At the HSE level, tin incorporated on the gallium sublattice adjacent to calcium incorporated on the gallium sublattice (Sn(Ga)–Ca(Ga)) in beta-Ga2O3 [C2/m, #12] (charge +1, spin 1/2, on the Ga site with 6 O at a mean 2.00 Å and the Ga site with 6 O at a mean 2.00 Å, about C1 symmetry, nucleus: O with 3 Ga at 1.86 to 1.95 Å, 2.76 Å from the atom with the most spin) shows a principal ¹⁷O hyperfine value (smallest in size) of -0.61 MHz, a principal ¹⁷O hyperfine value (middle in size) of -0.92 MHz, a principal ¹⁷O hyperfine value (largest in size) of -23.6 MHz and a core-polarization part of the isotropic ¹⁷O hyperfine coupling of 6.09 MHz. According to HSE, niobium incorporated on the hafnium sublattice adjacent to indium incorporated on the hafnium sublattice (Nb(Hf)–In(Hf)) in baddeleyite-type HfO2 (charge -1, spin 1/2, about C1 symmetry, nucleus: O with 3 Hf at 2.15 to 2.26 Å and 1 Nb at 2.16 Å, 2.16 Å from the atom with the most spin) has a principal ¹⁷O hyperfine value (smallest in size) of 5.06 MHz, a principal ¹⁷O hyperfine value (middle in size) of 5.90 MHz, a principal ¹⁷O hyperfine value (largest in size) of -6.65 MHz and a core-polarization part of the isotropic ¹⁷O hyperfine coupling of 1.83 MHz.